{"formula": "cubic Mg15ZnS16", "sg": "No. 229", "xc": "r²SCANh", "computed band gap [eV]": 3.3}
{"formula": "cubic MnNi4Al3", "sg": "No. 229", "xc": "DFT (r2SCAN)", "V/N [Å3/atom]": 12}
{"formula": "ZrTaAs", "sg": "I4/mmm", "xc": "DFT (r2SCAN)", "mass density [g/cm^3]": 10.44, "cohesive energy per atom [eV per atom]": 6.37, "total density of states (TDOS) at E_F [per eV per atom]": 0.448}
{"formula": "trigonal Ga2SiTe", "sg": "No. 164", "case": "neutral tellurium monovacancy", "xc": "r²SCAN+rVV10", "vacancy-induced change in total magnetic moment [μ_B]": 0.00}